delta-chromium, substitutional manganese atom (MnCr) (14-fold site), 1 in 32 by DFT (r2SCAN) => substitutional energy 0.43 eV
MgSiPAs [Cc], (010) surface, 12.4 Å film by hybrid DFT (HSE06) => mean nearest-neighbour distance 2.339 angstrom, film thickness (nucleus to nucleus) 11.23 angstrom, separation of the closest pair of atoms 2.216 angstrom
Zr3ZnIn2 [P4/mmm, #123], neutral oxygen interstitial defect (O_i), 24-atom cell by DFT (LDA) => N(E) within ~0.4 eV of EF 0.680 states/eV per atom
Ca2Au2PSb [P3m1, #156], neutral vacant calcium site (VCa) (site 1 of 2), 24-atom cell, from the pure elements by PET-MAD-S 1.6 (machine-learned potential) => energy of formation 3.36 eV
Sr2CuCrO3S [P4/nmm], (100) surface, 3.9 Å film by DFT-PBEsol => E_vac − E_CBM 1.61 eV
Sc5AsSe4(100) [Immm, #71], 7.6 Å film by rev-vdW-DF2 => electron work function 3.71 eV
BeZn3SeS3 [R3m, #160] by DFT-PBEsol => vL (polycrystal) 5.528 km/s, aggregate shear-wave velocity VS 2.999 km/s, Debye temperature from elastic constants 376.2 K
wurtzite-stannite copper zinc silicon sulfide, germanium-for-silicon substitution (GeSi), 1 in 4 by HSE03 => computed largest gap near EF 2.131 eV, computed energy gap between occupied and unoccupied states 2.131 eV [experimental value: undoped Cu2ZnSiS4 (orthorhombic, wurtzite-derived, Pmn21): band gap 3.04 eV]
AgCu6 [Immm], (100) surface, 5.3 Å film by DFT-PBEsol => electron work function 4.53 eV
BaPt2Ga2, slab cut parallel to the (100) plane, about 9 Å thick, with Al for the outermost Ga by DFT (r2SCAN) => electron work function 3.41 eV
Ti2NbIn(001) [Cmcm, #63], 9.4 Å film by DFT (r2SCAN) => electron work function 4.35 eV
In5Ga3Te2Se6 [P1, #1], cadmium-for-indium substitution (CdIn) (site 1 of 5), 1 in 10 by r2SCAN+rVV10 (remark: doubtful: it includes the strain energy of another functional's geometry) => substitutional energy 0.86 eV